Crystal	Case	Functional	Remark	Reaction energy per molecule (from the uncoated surface and the gas, negative if favourable) [eV]	Reaction energy per area (from the uncoated surface and the gas, negative if favourable) [eV/nm²]
bare Al(111)	ordered monolayer of the phosphonic acid C11H23O3P (R-PO(OH)2 → RPO3H* + ½ H2, R = undec-10-enyl), 4.15 molecules per nm², 2 per cell	rev-vdW-DF2	not checked against measurements; a thicker slab binds a little more weakly	-3.30	-13.7